Cd2Hg2SeTe3 in Pm, Mn substituting for Cd (next to 1 Se and 3 Te), 1 in 8 | hybrid DFT (HSE06) | calculated width of the largest electronic gap close to EF: 0.250 eV | calculated energy gap between occupied and unoccupied states: 0.250 eV | net spin magnetisation per cell: 5 μ_B | largest local spin magnetic moment μ_spin: 4.528 μ_B
Ge2Sb4Se3Te5 in R3m | hybrid DFT (HSE06) | calculated width of the largest electronic gap close to EF: 0.386 eV | calculated energy gap between occupied and unoccupied states: 0.386 eV
HfTiN2O in I4mm, Zr_{Ti}, 1 in 5 | DFT (r2SCAN) | calculated width of the largest electronic gap close to EF: 1.542 eV | calculated energy gap between occupied and unoccupied states: 1.542 eV
Cd2Hg4Se3Te3 in Cm, Li_{Hg} (next to 2 Se and 2 Te), 1 in 12 | hybrid DFT (HSE06) | calculated width of the largest electronic gap close to EF: 0.512 eV | calculated energy gap between occupied and unoccupied states: 0.000 eV
NaBiZr2O6 in R3, Sb_{Bi}, 1 in 4 | hybrid DFT (HSE06) | calculated width of the largest electronic gap close to EF: 4.402 eV | calculated energy gap between occupied and unoccupied states: 4.402 eV
AsP, Si_{As} in a sheet, 1 in 24 | DFT (LDA) | calculated width of the largest electronic gap close to EF: 0.949 eV | calculated energy gap between occupied and unoccupied states: 0.000 eV
rhombohedral Al4C3 in R-3m | revM11 | calculated width of the largest electronic gap close to EF: 7.139 eV | calculated energy gap between occupied and unoccupied states: 7.139 eV; vs expt.: band gap = 3.0 eV (approximate value)
In2GaAl5N8 in Cm, Ge substituting for In (site 1 of 2), 1 in 4 | hybrid DFT (HSE06) | calculated width of the largest electronic gap close to EF: 3.025 eV | calculated energy gap between occupied and unoccupied states: 0.000 eV